Computed values

Task: estimate the r2SCAN result for an O atom (bonded to 2 In and 1 Ga; 3.79 Å from the defect) at interstitial H (charge -1; as a hydroxyl; nearest metals Ga at 2.4 Å, In at 2.7 Å, In at 2.8 Å, In at 2.8 Å and In at 3.2 Å) in amorphous In-Ga oxide (In:Ga = 2:1) (remark: such values missed their lab check; a learned potential made the glass; it may ionize in a larger cell; metals trap two of the electrons, and in HSE06 such forms are almost never as stable as charge +1).
Answer: oxygen-17 quadrupolar coupling C_Q 5.16 MHz and asymmetry parameter of the nuclear quadrupole interaction 0.45

Q: What does ωB97M-V//ωB97X-D3(BJ) give for the loss of F⁻ from CFCl₂Br on gas-phase electron attachment to leave neutral CCl₂Br (remark: not checked against measurements)?
A: The Eth (thermochemical, 0 K) is 1.18 eV.

Q: What does optB88-vdW//rev-vdW-DF2 give for loss of one I atom from adsorbed SiI₃ to the surface, forming SiI₂* and I*, on Si-terminated Mo₃Si(110) (remark: not checked against measurements)?
A: The ΔE_rxn (species adsorbed separately) is -0.10 eV.

Q: What does r2SCAN on r2SCAN+rVV10 geometries give for 2H-WSe2 (P63/mmc) with P on 1.56% of the Se sites (5.0×10²⁰ cm⁻³) (bulk layered crystal, periodic array of neutral dopants, at the undoped r2SCAN+rVV10 lattice, no spin-orbit coupling) (remark: not checked against measurements)?
A: The energy of the conduction valley at 0.25 of the way from K to H relative to the band edge (undoped host) is 0.255 eV, the change on doping in the energy of the conduction valley at 0.25 of the way from K to H relative to the band edge is -0.017 eV, the depth of the valence valley at K below the valence band edge (undoped host) is 0.225 eV and the change on doping in the depth of the valence valley at K below the valence band edge is 0.025 eV.

Q: What does rev-vdW-DF2 give for the reaction Ni(CH2CHCH2)* + H* → Ni* + CH3CHCH2* on Al/Ni-terminated NiAl(110) (remark: this method missed its lab check; the saddle is only one stage's, and another may be higher; DFT didn't follow the whole path)?
A: The ΔE‡ from the separately adsorbed reactants is 1.09 eV.

Q: What does transition-state theory on r2SCAN+rVV10 give for the reaction N-H* + Ru(tmm)(CO)3 → N-Ru(CO)3(tmm·H)* (Ru(tmm)(CO)3 = tricarbonyl(trimethylenemethane)ruthenium) at a full inhibitor layer of 1,2,4-triazole (bound by triazole + NH2* → C2H2N3* + NH3; 3.4 per nm²), less one molecule per cell, on amorphous Si₃N₄ film surface with NH₂ and NH site densities of 4.3 and 4.3 nm⁻², respectively (at a gas pressure of 10 Pa, in a 1.16 nm² simulation cell) (remark: not checked against measurements; its edge-sharing tetrahedra may be unusually reactive; one patch of a glass that a learned potential made; the product can fall back, so it assumes a further step that takes 1 s; the slab has a lower form; with estimated vibrations)?
A: The log₁₀ of the net reaction rate per surface site (s⁻¹) at 150 °C, side reactions ignored is -17.4, the log₁₀ of the net reaction rate per surface site (s⁻¹) at 250 °C, side reactions ignored is -16.6 and the log₁₀ of the net reaction rate per surface site (s⁻¹) at 350 °C, side reactions ignored is -16.1.

Task: estimate the r2SCAN+rVV10 result for one Fe atom on free-standing monolayer 1H-MoS2 with O in place of one S of the upper face (at the transition state for passing through).
Answer: shortest Fe-S distance 2.36 Å and ΔE_def(sheet) 4.24 eV

Task: estimate the r2SCAN+rVV10 result for a Zn interstitial in hexagonal molybdenum ditelluride.
Answer: nearest-neighbour distance dNN of Zn (neighbour: Te), charge +2 2.74 Å, nearest-neighbour distance dNN of Zn (neighbour: Te), charge +1 2.76 Å and nearest-neighbour distance dNN of Zn (neighbour: Te), charge 0 2.74 Å

Task: estimate the optB88-vdW//r2SCAN+rVV10 result for the reaction HfCp(NMe2)3 → C11H22HfN3* + H* (by C-H scission; HfCp(NMe2)3 = (cyclopentadienyl)tris(dimethylamido)hafnium) at a full inhibitor layer of octylphosphonic acid (bound by OctPO3H2 → PC8H18O3* + ½ H2; 5.4 per nm²) on pristine W(110) (1.48 nm² supercell) (remark: not checked against measurements; a surface atom is drawn up, over an unknown barrier; from a constrained structure, not a true saddle).
Answer: energy of the transition state with respect to the separated reactants 10.37 eV, activation energy Ea referenced to the adsorbed state 11.19 eV and shift of the transition-state energy by the inhibitor, inhibited less uninhibited surface, each at its best site 12.89 eV

Q: What does r2SCAN+rVV10 give for the ligand transfer F* + SiCl4 → Cl* + SiFCl3, which hands Cl to a top Hf atom (originally bonded to 5 F and 3 O) on fluorinated monoclinic HfO₂(1̄11) surface at a F coverage of 18.3 nm⁻² (1.31 nm² surface cell) (remark: the starting site has a lower form; the surface is metastable, as it has a lower form)?
A: The Bader charge on the reacting Hf atom in the transition state is 2.81 e, the Bader charge on the reacting F atom in the transition state is -0.84 e, the Bader charge on the reacting Si atom in the transition state is 3.04 e and the Bader charge on the reacting Cl atom in the transition state is -0.65 e.

Task: estimate the PBE0-D3(BJ)//ωB97X-D3(BJ) result for gas-phase ligand exchange between GaF₃ and SiH₂Cl₂ to form GaHF₂ and SiHCl₂F (remark: not checked against measurements).
Answer: ΔrH(298 K) -88.5 kJ/mol

Task: estimate the r2SCAN result for a H interstitial next to a substitutional N impurity at the O site in anatase (titanium dioxide) (charge 0, Cs symmetry, local vibrational mode: the highest of 2, mainly a stretch of N-H).
Answer: wave number within the harmonic approximation 3366 cm^-1, harmonic wavenumber with deuterium substituted for the hydrogen atom of the defect 2454 cm^-1 and ν̃_harm (¹⁴N → ¹⁵N at the defect's N) 3359 cm^-1